formula	case	functional	remark	isotropic ⁶⁹Ga hyperfine coupling a [MHz]	axial ⁶⁹Ga hyperfine coupling b (A∥ = a + 2b) [MHz]
α-GaN	Mn_Ga-Mg_Ga complex, charge -1, spin 2, about Cs symmetry, nucleus: Ga with 4 N at 1.92 to 1.96 Å, 3.18 Å from the atom with the most spin, mean of 2 alike	DD-PBE0 on HSE06 geometries	the isotropic part lacks core polarization	26.6	1.64